Pr₄SiBr₆ (Pbam, No. 55); r2SCAN+rVV10; shortest Pr–Si bond length 2.85 angstrom; shortest Pr–Br bond length 3.00 angstrom
InZr₄N₂ (Cmcm, No. 63); r2SCAN; shortest Zr–N bond length 2.27 angstrom; shortest Zr–In bond length 2.85 angstrom
Ga₃Zn₄PdLa₂ (P4̄m2, No. 115); r2SCAN; CIE L* 81; color coordinate a* -1; color parameter b* 5; chroma in the CIE L*a*b* colour space 6
BaLuCo4O7 (Cc); r2SCAN+U; energy above the ground-state hull 0.0 meV per atom; D_calc 6.30 g/cc